{"formula": "MgMn3Se3Te", "sg": "P3m1", "xc": "MACE-MPA-0 (machine-learned potential)", "remark": "not the ground state", "isotropic shear modulus μ (Hill approximation) [GPa]": 14.00, "VRH-averaged elastic modulus E [GPa]": 37.86, "elastic constant C11 [GPa]": 63.99, "elastic constant C12 [GPa]": 35.37, "elastic constant C13 [GPa]": 30.51, "elastic constant C33 [GPa]": 62.76}
{"formula": "W7Cu", "sg": "C2/m", "xc": "EAM (force field)", "isotropic shear modulus μ (Hill approximation) [GPa]": 138.4, "VRH-averaged elastic modulus E [GPa]": 352.6, "ν (Hill average)": 0.274, "vL (polycrystal) [km/s]": 4.980, "transverse acoustic velocity vT in polycrystalline form [km/s]": 2.779, "Debye temperature ΘD from the average sound velocity [K]": 368.4}
{"formula": "W5Ag", "sg": "Cmmm", "xc": "MACE-MPA-0 (machine-learned potential)", "isotropic shear modulus μ (Hill approximation) [GPa]": 65.49, "VRH-averaged elastic modulus E [GPa]": 180.5, "ν (Hill average)": 0.378, "vL (polycrystal) [km/s]": 4.382, "transverse acoustic velocity vT in polycrystalline form [km/s]": 1.938, "Debye temperature ΘD from the average sound velocity [K]": 256.9}
{"formula": "PbHgSSe", "sg": "P3m1", "xc": "PET-OMat-S (machine-learned potential)", "isotropic shear modulus μ (Hill approximation) [GPa]": 14.35, "VRH-averaged elastic modulus E [GPa]": 38.47, "elastic constant C11 [GPa]": 63.63, "elastic constant C12 [GPa]": 28.98, "elastic constant C13 [GPa]": 30.29, "elastic constant C33 [GPa]": 56.32}
{"formula": "Mg2Cd2HgTe5", "sg": "Imm2", "xc": "MACE-MPA-0 (machine-learned potential)", "isotropic shear modulus μ (Hill approximation) [GPa]": 12.57, "VRH-averaged elastic modulus E [GPa]": 33.53, "ν (Hill average)": 0.334, "vL (polycrystal) [km/s]": 3.135, "transverse acoustic velocity vT in polycrystalline form [km/s]": 1.566, "Debye temperature ΘD from the average sound velocity [K]": 158.4}
{"formula": "Ti4IrAu", "sg": "P4/mmm", "xc": "PET-OMat-S (machine-learned potential)", "isotropic shear modulus μ (Hill approximation) [GPa]": 60.45, "VRH-averaged elastic modulus E [GPa]": 159.2, "elastic constant C11 [GPa]": 224.9, "elastic constant C12 [GPa]": 97.50, "elastic constant C13 [GPa]": 128.4, "elastic constant C33 [GPa]": 158.3}
{"formula": "PbMnBr2I2", "sg": "C2/m", "xc": "HSE06+D3(BJ)", "isotropic shear modulus μ (Hill approximation) [GPa]": 10.54, "VRH-averaged elastic modulus E [GPa]": 26.96, "max. atomic spin moment ms [μB]": 4.645, "ν (Hill average)": 0.278}
{"formula": "Mg2Hg2SeS3", "sg": "Pm", "xc": "DFT-PBEsol", "isotropic shear modulus μ (Hill approximation) [GPa]": 16.11, "VRH-averaged elastic modulus E [GPa]": 44.06, "largest normal-mode wavenumber at the simulation cell's Brillouin-zone center [cm⁻¹]": 344.6, "formation energy referenced to the Pmn21 phases of MgHgSe2 and MgHgS2 [meV atom⁻¹]": 14.82, "ν (Hill average)": 0.367, "vL (polycrystal) [km/s]": 3.832}
{"formula": "Na2HgBr4", "sg": "Cmmm", "xc": "PET-OMAD-S+D3(BJ) (machine-learned potential)", "isotropic shear modulus μ (Hill approximation) [GPa]": 9.39, "VRH-averaged elastic modulus E [GPa]": 23.68, "ν (Hill average)": 0.261, "vL (polycrystal) [km/s]": 2.413, "transverse acoustic velocity vT in polycrystalline form [km/s]": 1.373, "Debye temperature ΘD from the average sound velocity [K]": 151.6}
{"formula": "B2Ga4As3Sb3", "sg": "P3m1", "xc": "PET-OMat-S+D3(BJ) (machine-learned potential)", "isotropic shear modulus μ (Hill approximation) [GPa]": 27.18, "VRH-averaged elastic modulus E [GPa]": 71.41, "elastic constant C11 [GPa]": 89.09, "elastic constant C12 [GPa]": 40.62, "elastic constant C13 [GPa]": 47.62, "elastic constant C33 [GPa]": 140.4}
{"formula": "In3GaN2As2", "sg": "Amm2", "xc": "PET-OMAD-S (machine-learned potential)", "isotropic shear modulus μ (Hill approximation) [GPa]": 28.24, "VRH-averaged elastic modulus E [GPa]": 76.20, "ν (Hill average)": 0.349, "calculated Vickers hardness (empirical relation) [GPa]": 4.265, "vL (polycrystal) [km/s]": 4.449, "transverse acoustic velocity vT in polycrystalline form [km/s]": 2.143}
{"formula": "In5Al2As5P2", "sg": "R3m", "xc": "DFT-PBEsol", "isotropic shear modulus μ (Hill approximation) [GPa]": 30.96, "VRH-averaged elastic modulus E [GPa]": 79.76, "elastic constant C11 [GPa]": 109.6, "elastic constant C12 [GPa]": 41.69, "elastic constant C13 [GPa]": 35.53}
{"formula": "ordered InAs0.4Sb0.6", "sg": "I-4m2", "xc": "DFT-PBEsol", "isotropic shear modulus μ (Hill approximation) [GPa]": 22.18, "VRH-averaged elastic modulus E [GPa]": 57.52, "elastic constant C11 [GPa]": 81.53, "elastic constant C12 [GPa]": 23.49, "elastic constant C13 [GPa]": 37.29, "elastic constant C33 [GPa]": 65.24}
{"formula": "MgZr3O", "sg": "Pm-3m", "xc": "DFT-HSE06", "isotropic shear modulus μ (Hill approximation) [GPa]": 19.63, "VRH-averaged elastic modulus E [GPa]": 55.97, "elastic constant C11 [GPa]": 135.0, "elastic constant C12 [GPa]": 121.5, "elastic constant C44 [GPa]": 38.55, "ν (Hill average)": 0.426}
{"formula": "zvyagintsevite (Pd3Pb)", "xc": "PET-OMAD-S (machine-learned potential)", "isotropic shear modulus μ (Hill approximation) [GPa]": 50.86, "VRH-averaged elastic modulus E [GPa]": 136.4, "elastic constant C11 [GPa]": 196.6, "elastic constant C12 [GPa]": 115.6, "elastic constant C44 [GPa]": 59.22, "ν (Hill average)": 0.341}
{"formula": "Na3Ag3Sb2", "sg": "R-3m", "xc": "PET-OMat-S+D3(BJ) (machine-learned potential)", "isotropic shear modulus μ (Hill approximation) [GPa]": 12.25, "VRH-averaged elastic modulus E [GPa]": 32.63, "elastic constant C11 [GPa]": 59.74, "elastic constant C12 [GPa]": 24.84, "elastic constant C13 [GPa]": 18.65, "elastic constant C33 [GPa]": 50.18}